Calculated properties

DFT-r2SCAN gives a (023)-oriented surface of Mn₃B in Cmcm, no. 63 a specific surface energy of 2.28 J/m2.
DFT-r2SCAN gives a (010)-oriented surface of Ta₃BC₂ in Cmcm, no. 63 a specific surface energy of 1.57 J/m2.
DFT-r2SCAN predicts that a (112̄2)-oriented surface of Mn₂GeO₆ in P3̄1m, no. 162 has a specific surface energy of 1.27 J/m2.
DFT-r2SCAN predicts that a (310)-oriented surface of ZrNi₄Si₂ in P4₂/mnm, no. 136 (no spin) has a specific surface energy of 2.35 J/m2.
DFT-r2SCAN gives the (110) surface of Zn2PdO4 in P4122 a specific surface energy of 1.35 J/m2.
DFT-r2SCAN predicts that a (100)-oriented surface of CdZn₃O₄ in P2₁, no. 4 has a specific surface energy of 1.06 J/m2.
DFT-r2SCAN gives the (10-1) surface of Ni13Pd2 in P-1 a specific surface energy of 2.09 J/m2.
DFT-r2SCAN predicts that a (0001)-oriented surface of AgIn₅Hf₂(BO₃)₈ in R3̄, no. 148 has a specific surface energy of 0.47 J/m2.
DFT-r2SCAN predicts that a (111)-oriented surface of LiMg₄RhF₁₂ in Cmm2, no. 35 (remark: may be polar) has a specific surface energy of 0.93 J/m2.
DFT-r2SCAN predicts that a (111)-oriented surface of ditantalum silicide in I4/mcm, no. 140 has a specific surface energy of 2.75 J/m2.
DFT-r2SCAN gives a (11̄0)-oriented surface of Mg₁₃Cd₇Zn₁₄SnSe₃₅ in P1, no. 1 a specific surface energy of 0.49 J/m2.
r²SCAN+rVV10 gives the (103) surface of Y2O2Te in I4/mmm a specific surface energy of 0.97 J/m2.
DFT-r2SCAN gives a (101)-oriented surface of TiVB₃ in Cmcm, no. 63 a specific surface energy of 3.38 J/m2.
DFT-r2SCAN predicts that a (110)-oriented surface of Cs₁₆Ag₈Bi₇AuCl₄₈ in I4/mmm, no. 139 has a specific surface energy of 0.22 J/m2.
DFT-r2SCAN gives a (211)-oriented surface of tetragonal strontium stannate a specific surface energy of 1.44 J/m2.
DFT-r2SCAN gives a (31̄2̄1)-oriented surface of Fe₈Ga in R3̄, no. 148 a specific surface energy of 2.49 J/m2.
DFT-PBEsol gives a (101̄1)-oriented surface of Cu₃Ta₇O₁₉ in P6₃/m, no. 176 (remark: may be polar) a specific surface energy of 1.33 J/m2.
DFT-r2SCAN gives a (103)-oriented surface of niobium dioxide in I4₁/amd, no. 141 a specific surface energy of 1.17 J/m2.
DFT-PBEsol predicts that a (010)-oriented surface of Ti₅Ge₄ in Pnma, no. 62 has a specific surface energy of 1.80 J/m2.
DFT-r2SCAN predicts that the (102) surface of K2TaNbO6 in P4mm has a specific surface energy of 1.07 J/m2.
DFT-r2SCAN predicts that a (101̄0)-oriented surface of Pt₇IrO₁₅F in P3₂, no. 145 has a specific surface energy of 1.66 J/m2.
r²SCAN+U predicts that a (221)-oriented surface of molybdenum dioxide in Pbcn, no. 60 has a specific surface energy of 1.32 J/m2.
r²SCAN+U+rVV10 predicts that the (-121) surface of FeO in P-1 has a specific surface energy of 1.07 J/m2.
DFT-r2SCAN predicts that the (100) surface of BiBO3 in P213 has a specific surface energy of 0.36 J/m2.
DFT-r2SCAN gives a (100)-oriented surface of CuTi₅TaO₁₃ in Cm, no. 8 (remark: may be polar) a specific surface energy of 0.61 J/m2.
DFT-r2SCAN predicts that a (131̄)-oriented surface of Ti₄N₅ in P1̄, no. 2 has a specific surface energy of 1.30 J/m2.
DFT-r2SCAN gives a (011̄2)-oriented surface of Ni₂Ga₂Si in P3m1, no. 156 (no spin) a specific surface energy of 1.35 J/m2.
r²SCAN+rVV10 gives a (100)-oriented surface of SiSeS in P2₁/c, no. 14 a specific surface energy of 0.11 J/m2.
r²SCAN+rVV10 gives a (001)-oriented surface of CsIr₂Sb₂ in I4/mmm, no. 139 a specific surface energy of 0.42 J/m2.
DFT-r2SCAN gives a (111)-oriented surface of MgPtGa in F4̄3m, no. 216 a specific surface energy of 0.91 J/m2.
DFT-r2SCAN predicts that the (40-41) surface of Y3As5O12 in R3 (remark: perhaps lowered by a distortion) has a specific surface energy of 0.76 J/m2.
DFT-r2SCAN predicts that a (112̄2)-oriented surface of GdHS in P6̄m2, no. 187 has a specific surface energy of 1.11 J/m2.